AgCNS (#160) was studied in HSE06, where its calculated smallest direct gap equals 3.802 eV.